| Crystal | Symmetry | Theory | Result |
|---|---|---|---|
| barium indium silicide (Ba₃In₂Si₂) | Immm | r²SCAN | nearest-neighbour bond length d(In–Si) 2.69 Å; nearest-neighbour bond length d(Ba–Si) 3.54 Å; nearest-neighbour bond length d(Ba–In) 3.55 Å |
| titanium niobium antimonide (Ti₂NbSb) | P4/mmm | r²SCAN | nearest-neighbour bond length d(Ti–Nb) 2.86 Å; nearest-neighbour bond length d(Ti–Sb) 2.90 Å |
| europium zirconium selenide (EuZrSe₃) | Pnma | r²SCAN | nearest-neighbour bond length d(Zr–Se) 2.60 Å; nearest-neighbour bond length d(Eu–Se) 3.10 Å |
| francium palladium telluride (FrPdTe) | C2/m | r2SCAN+rVV10 | nearest-neighbour bond length d(Pd–Te) 2.60 Å; nearest-neighbour bond length d(Fr–Pd) 3.48 Å |
| L12 CuPt₃ | - | r²SCAN | nearest-neighbour bond length d(Pt–Cu) 2.73 Å; first-neighbor distance r(Pt–Pt) 2.73 Å |
| Ba₂GeSi₃ | Fmmm | r²SCAN | first-neighbor distance r(Si–Si) 2.38 Å; nearest-neighbour bond length d(Ge–Si) 2.48 Å; nearest-neighbour bond length d(Ba–Si) 3.43 Å |
| CoNaSeS | R3m | r²SCAN | nearest-neighbour bond length d(Co–S) 2.32 Å; nearest-neighbour bond length d(Co–Se) 2.39 Å; nearest-neighbour bond length d(Na–S) 2.83 Å |
| Ba₂Ge₂Bi | P4/mbm | r2SCAN+rVV10 | first-neighbor distance r(Ge–Ge) 2.50 Å; nearest-neighbour bond length d(Ge–Bi) 3.25 Å; nearest-neighbour bond length d(Ba–Ge) 3.42 Å |
| AgCl2F2 | P4/mbm | r2SCAN+rVV10 | first-neighbor distance r(Cl–Cl) 1.99 Å; nearest-neighbour bond length d(Ag–F) 2.07 Å |
| nickel tin fluoride (NiSnF₆) | R-3 | r2SCAN+U | nearest-neighbour bond length d(Sn–F) 1.97 Å; nearest-neighbour bond length d(Ni–F) 2.00 Å |
| W7O17(PO4)2 | P21/c | r2SCAN+U | nearest-neighbour bond length d(P–O) 1.52 Å; nearest-neighbour bond length d(W–O) 1.81 Å |
| BaAg2Au4 | I4/mmm | r²SCAN | first-neighbor distance r(Ag–Ag) 2.75 Å; first-neighbor distance r(Au–Au) 2.85 Å; nearest-neighbour bond length d(Ba–Au) 3.18 Å |